Crystal & Space group & Case & Theory & Binding energy of the lowest singlet exciton by the Bethe-Salpeter equation [eV] & Height of the first bright exciton above the lowest singlet [meV] & Total oscillator strength of the first bright exciton [per nm³] & Best-polarised oscillator strength of the first bright exciton [per nm³] & Height of the lowest singlet exciton above the lowest triplet [meV] \\
\hline
Li2C2 & Immm & gap: HSE06 & the Bethe-Salpeter equation (on r²SCAN's bands) & 1.285 & 623 & 1.88 & 5.6 & 677.0 \\